Calculated properties

parallel-stacked MoSi2N4 bilayer at the 50% point between AbBcBbA BcCaCcB and AbBcBbA CaAbAaC, compressed along the stacking direction at 1 GPa, stacking written bottom first, anions in caps by LDA (remark: not checked against measurements) -> energy (enthalpy) relative to AbBcBbA BcCaCcB stacking 14.04 meV per unit cell, d_int (distance between the layers' facing atomic planes) 2.971 angstrom